At the DFT-r2SCAN level, calcium on the aluminum sublattice at a threading edge dislocation with b = 1/3⟨11-20⟩ in AlN in #186 (Burgers vector 1/3⟨11-20⟩, line along [0001], glide plane (1-100), core structure: 4 ring, one defect per 10.0 Å of line) shows a distance from Ca to its nearest atom (in the bulk, charge -1) of 2.20 Å and a Löwdin charge of Ca (in the bulk, charge -1) of 1.84 e.